Compound  Space group  Case  Theory  Remark  Result
H/Si(100)-(2×1) (1 ML, one H per dimer atom)  -  C atom (in C2HF3O2; bonded to 3 F and C) of reacted CF3COOH (inserted into a surface Si-Si bond), coverage 0.85 per nm²  HSE06 ΔSCF on r2SCAN+rVV10 geometries  not checked against measurements; other products may be lower; less sure, as electrons probably drifted into a level that the hole pulls down  C 1s core-level shift with respect to C bound to 3 F and another C in gaseous CF3COOH -2.38 eV
α-cristobalite SiO2(101) with 4.9 single silanols per nm²  -  C atom (in C6H20InN3; bonded to 3 H and N; 1.2 Å above the adsorbate-free surface's top heavy atom) of reacted In(NMe2)3 (turned into C6H20InN3 (with H2 from the slab, on O)), coverage 0.61 per nm²  r2SCAN ΔSCF on r2SCAN+rVV10 geometries  not checked against measurements; other products may be lower  core-level C 1s binding-energy shift (relative to C bonded to 3 H and N in gaseous In(NMe2)3) 0.10 eV; initial-state part of the C 1s shift (relative to C bonded to 3 H and N in gaseous In(NMe2)3) 0.80 eV; final-state (screening) part of the C 1s shift (relative to C bonded to 3 H and N in gaseous In(NMe2)3) -0.70 eV
a-Al2O3 (7.2 OH/nm²)  -  C atom (bonded to 3 H and C; one of 3 alike) of intact adsorbed tBuNH2, coverage 0.90 per nm²  PBEsol ΔSCF on r2SCAN+rVV10 geometries  not checked against measurements; one small patch, and a learned potential made the glass; the surface is metastable, as it has a lower form  core-level C 1s binding-energy shift (relative to C bonded to 3 H and C in gaseous tBuNH2) 0.17 eV
hydroxylated monoclinic HfO2(-111) surface (2.3 terminal OH/nm², 2.3 bridging OH/nm²)  -  C atom (bonded to 2 H, C and Ru) of intact adsorbed (2,4-dimethylpentadienyl)(ethylcyclopentadienyl)ruthenium, coverage 0.76 per nm²  PBEsol ΔSCF on r2SCAN+rVV10 geometries  not checked against measurements  core-level C 1s binding-energy shift (relative to C bonded to 2 H, C and Ru in gaseous Ru(EtCp)(dmpd)) -0.18 eV
Ru(0001) (clean surface)  -  C atom (in C10H9Ru; bonded to 2 C and Ru, and to Ru of the surface) of reacted RuCp2 (split into C10H9Ru (on Ru) and H (on Ru)), coverage 0.99 per nm²  r2SCAN ΔSCF on r2SCAN+rVV10 geometries  not checked against measurements; other products may be lower  C 1s CLS (reference: C bonded to H, 2 C and Ru in RuCp2 gas, adsorbate-free surface WF added) -0.84 eV; initial-state part of the C 1s shift (relative to C bonded to H, 2 C and Ru in gaseous RuCp2, after adding the adsorbate-free surface's work function) 1.85 eV; final-state (screening) part of the C 1s shift (relative to C bonded to H, 2 C and Ru in gaseous RuCp2, after adding the adsorbate-free surface's work function) -2.69 eV
Rh(111) (clean surface)  -  C atom (bonded to 2 H and 2 C; C-C 1.52 Å) of intact adsorbed BuSH, coverage 1.01 per nm²  PBEsol ΔSCF on r2SCAN+rVV10 geometries  not checked against measurements; at best metastable, as a reacted form is lower  core-level C 1s binding-energy shift (relative to C bonded to 2 H and 2 C in gaseous BuSH, 1.52 and 1.53 Å from its heavy neighbours, after adding the adsorbate-free surface's work function) -0.97 eV
diamond (carbon)  -  point defect O_C, charge -2, atom: C with 1 O at 1.37 Å and 3 C at 1.51 to 1.59 Å, 1.4 Å from the defect  PBEsol ΔSCF on r2SCAN geometries  such values missed their lab check  C 1s core-level shift (CLS) referenced to the ideal bulk crystal -0.30 eV
bare NiAl (110) substrate  -  C atom (in C2H6Ga; bonded to 3 H and Ga; one of 2 alike) of reacted GaMe3 (split into C2H6Ga (on Ni) and CH3 (on Al and Ni)), coverage 1.08 per nm²  RPBE ΔSCF on r2SCAN+rVV10 geometries  not checked against measurements; other products may be lower  chemical shift ΔE_b of the C 1s core level, vacuum-referenced by adding the adsorbate-free surface's work function, relative to C bound to 3 H and Ga in an isolated Ga(CH3)3 molecule -1.59 eV
Ir(111) (clean surface)  -  C atom (bonded to O and 2 C, and to Ir of the surface; C-O 1.39 Å, C-C 1.49 to 1.53 Å, C-surface Ir 2.15 Å) of intact adsorbed hexafluoroacetylacetone (enol), coverage 0.98 per nm²  PBEsol ΔSCF on r2SCAN+rVV10 geometries  not checked against measurements  core-level C 1s binding-energy shift (relative to C bonded to O and 2 C in gaseous Hhfac, 1.23, 1.43 and 1.54 Å from its heavy neighbours, after adding the adsorbate-free surface's work function) -3.19 eV
bare W(110)  -  C atom (bonded to 3 H and N; one of 3 alike) of intact adsorbed NMe3, coverage 0.88 per nm²  r2SCAN ΔSCF on r2SCAN+rVV10 geometries  not checked against measurements  core-level C 1s binding-energy shift (relative to C bonded to 3 H and N in gaseous NMe3, after adding the adsorbate-free surface's work function) -0.67 eV; initial-state part of the C 1s shift (relative to C bonded to 3 H and N in gaseous NMe3, after adding the adsorbate-free surface's work function) 1.83 eV; final-state (screening) part of the C 1s shift (relative to C bonded to 3 H and N in gaseous NMe3, after adding the adsorbate-free surface's work function) -2.50 eV
a-InGaZnO4 (6.9 OH/nm²)  -  C atom (in C2H6Al; bonded to 3 H and Al; one of 2 alike) of the adsorbed product of the step O-H* + AlMe3 → O-AlMe2* + CH4, coverage 0.86 per nm²  HSE06 ΔSCF on r2SCAN+rVV10 geometries  not checked against measurements; one small patch, and a learned potential made the glass; the surface is metastable, as it has a lower form; the product may have lower forms  C 1s core-level shift (CLS) referenced to C coordinated by 3 H and Al in the free AlMe3 molecule -1.63 eV
model 4 of the polar SiO2/4H-SiC interfaces  -  C atom (bonded to 1 C at 1.52 Å and 3 Si at 1.95 to 2.01 Å; 1.5 Å from the defect's centre; 1.3 Å into the 4H-SiC from the interface at the Si face (0001) of 4H-SiC) at a C dangling bond (backed by three C, a C on a Si site of the top layer) (charge +1; 1.2 Å into the 4H-SiC from the interface at the Si face (0001) of 4H-SiC) in a stack  r2SCAN ΔSCF on HSE06 geometries  atoms' shifts narrowly missed their lab check; one small model of the interface  ΔBE(C 1s) vs. the interior average of defect-free 4H-SiC 1.71 eV
bare NiSi (010) substrate (Pnma axes, b < a, c)  -  C atom (bonded to 2 C and O, and to Ni of the surface) of intact adsorbed hexafluoroacetylacetone (enol), coverage 0.89 per nm²  PBEsol ΔSCF on r2SCAN+rVV10 geometries  not checked against measurements; the thin slab distorts; the surface is metastable, as it has a lower form  core-level C 1s binding-energy shift (relative to C bonded to O and 2 C in gaseous Hhfac, 1.23, 1.43 and 1.54 Å from its heavy neighbours, after adding the adsorbate-free surface's work function) -3.35 eV
(0001) surface of β-Si3N4 with NH2 and NH coverages of 6.0 and 6.0 nm⁻²  -  C atom (in C3H12HfN3; bonded to 3 H and C) of the adsorbed product of the step N-Hf(NH2)(NEtMe)2* + NH3 → N-Hf(NH2)2(NEtMe)* + HNEtMe (earlier: Hf(NEtMe)4 binds at N-H and loses NEtMe as HNEtMe, then NH3 replaces the grafted group's NEtMe with NH2, releasing HNEtMe), coverage 0.67 per nm²  r2SCAN ΔSCF on r2SCAN+rVV10 geometries  not checked against measurements; the product may have lower forms  C 1s core-level shift vs. C bound to 3 H and another C in gas-phase TEMAH -1.60 eV; initial-state part of the C 1s shift (relative to C bonded to 3 H and C in gaseous Hf(NEtMe)4) -0.70 eV; final-state (screening) part of the C 1s shift (relative to C bonded to 3 H and C in gaseous Hf(NEtMe)4) -0.90 eV
4H-SiC  P63mc  interstitial N, 4H polytype, charge -1, atom: C with 1 N at 1.43 Å and 3 Si at 1.84 Å, 1.4 Å from the defect  HSE06 ΔSCF on r2SCAN geometries  such values missed their lab check  C 1s core-level shift relative to the same site in the perfect crystal -0.31 eV; C 1s core-level shift with respect to the site-averaged pristine bulk value -0.28 eV
bare GaN (10-10) substrate  -  C atom (in C4H12NSi; bonded to 3 H and N; one of 2 alike) of reacted SiMe3(NMe2) (split into C4H12NSi (on Ga and N) and CH3 (on Ga)), coverage 1.01 per nm²  HSE06 ΔSCF on r2SCAN+rVV10 geometries  not checked against measurements; other products may be lower  C 1s CLS (reference: C bonded to 3 H and 1 N in gaseous TMSDMA) 0.10 eV
clean Si-Co-Si trilayer-terminated CoSi2(111)  -  C atom (bonded to H and 2 C, and to Si of the surface) of intact adsorbed acetylacetone (enol), coverage 0.91 per nm²  PBEsol ΔSCF on r2SCAN+rVV10 geometries  not checked against measurements  core-level C 1s binding-energy shift (relative to C bonded to H and 2 C in gaseous Hacac, after adding the adsorbate-free surface's work function) -0.48 eV
bare Mo(110)  -  C atom (bonded to 2 H and 2 C; one of 2 alike) of intact adsorbed tricarbonyl(1,3-cyclohexadiene)ruthenium, coverage 0.89 per nm²  RPBE ΔSCF on r2SCAN+rVV10 geometries  not checked against measurements; a charge-transfer final state, so the main line may lie higher  core-level C 1s binding-energy shift (relative to C bonded to 2 H and 2 C in gaseous Ru(chd)(CO)3, after adding the adsorbate-free surface's work function) -1.27 eV